First-principles data

t-HfO2 (100) slab in vacuum (P42/nmc, 8 cation layers), indexed on a 3.6 × 3.6 × 5.2 Å cell, at +1.5% biaxial strain, bare / PBEsol on r²SCAN+rVV10 geometries (remark: not checked against measurements; the film left that phase as it relaxed, and what it became depends on the search) / excess energy per surface area (mean of both faces, relative to the equally strained crystal): 1.227 J/m² / energy relative to the bulk monoclinic (P21/c) phase without strain: 511.6 meV per cation / magnitude of the difference between its faces' vacuum levels: 0.00 eV
t-ZrO2 (001) slab in vacuum (P42/nmc, 6 cation layers), indexed on a 3.6 × 3.6 × 5.2 Å cell, with 2 H2O taken up on each face per 26 Å² cell / PBEsol on r²SCAN+rVV10 geometries (remark: not checked against measurements; the film left that phase as it relaxed, and what it became depends on the search) / excess energy per surface area (mean of both faces, relative to the crystal and free H2O at 0 K): -0.378 J/m² / energy relative to the bulk monoclinic (P21/c) phase and free H2O at 0 K: -22.9 meV per cation
Pca2_1 Hf0.5Zr0.5O2 (111) slab in vacuum (2 cation layers), polar axis c, Hf and Zr in alternate planes, with 4 × (O replaced by 2 F) on each face per 45 Å² cell / LDA on r²SCAN+rVV10 geometries (remark: not checked against measurements; includes the effect of the field from its faces' net charge; it may have no barrier to the lower form; only metastable) / excess energy per surface area (mean of both faces, relative to the crystal and free HF and H2O at 0 K): -0.900 J/m² / energy relative to the bulk monoclinic (P21/c) phase and free HF and H2O at 0 K: -593.8 meV per cation / energy change from the bare film (per O replaced by 2 F, taking up HF and giving off H2O, negative if favorable): -1.681 eV